GGA-PBEsol predicts that tetrasodium silicate (space group P-1) (-2% [010] uniaxial strain) has a calculated VBM–CBM gap of 3.1 eV. MS2 predicts that Sn (space group Pm-3m) (started as Pm-3m) has a calculated VBM–CBM gap of 0.0 eV. Measurements on Sn (α) find a band gap of 0.0 eV (300 K, direct). HSE predicts that ZrO2 (space group P42/nmc) (+3.6% uniaxial strain along [110]) has a calculated VBM–CBM gap of 5.3 eV. In experiments on unstrained ZrO2 (tetragonal, P42/nmc), the band gap is 5.8 eV. DFT-LDA predicts that SnSi5 (space group P3m1) (-2.4% biaxial strain in the (0001) plane) has a calculated VBM–CBM gap of 0.0 eV.